Calculated properties

Within r²SCAN, an H atom (neighbours Ga at 1.67 Å (which has 4 O), Zn at 1.77 Å (3 O); nearest O at 2.93 and 2.95 Å) at an O vacancy holding two H (charge +2; as one H on metal and a hydroxyl; the missing O was bonded to 1 In, 1 Ga and 1 Zn; nearest metals Zn at 1.9 Å, Ga at 2.1 Å, In at 2.9 Å, Ga at 3.3 Å and Ga at 3.3 Å) in amorphous indium gallium zinc oxide with an atomic ratio of In:Ga:Zn = 1:2:1 (remark: such values missed their lab check, which had only other elements; a learned potential made the glass) is found to have a ²H quadrupole coupling C_Q (eQV_zz/h) of 0.069 MHz and a quadrupole asymmetry parameter η of 0.26.